| Compound | Case | Theory | Remark | Change in specific resistance relative to the clean grain boundary [fΩ m²] | Areal resistance [fΩ m²] | Average reflection probability R [%] | Landauer conductance per unit cross-sectional area [×10¹⁵ S/m²] |
|---|---|---|---|---|---|---|---|
| F solute at the Σ9 (114)[1-10] STGB in bcc W | interstitial site, solute coverage 1.17 atoms/nm² | PBEsol + Landauer transport | the same calculation in r2SCAN missed its lab check on pure metals' clean boundaries; may not be converged | 0.1 | 1.32 | 55.7 | 0.4220 |
| silver at a Σ5 coincidence-site-lattice symmetric tilt boundary in fcc Ir, (310) plane and [001] tilt axis | substitutional solute on the Ir site, 4.28 atoms nm⁻² | PBEsol + Landauer transport | the same calculation in r2SCAN missed its lab check on pure metals' clean boundaries; the solute changed the boundary's structure; may not be converged | 0.018 | 0.802 | 62.3 | 0.7760 |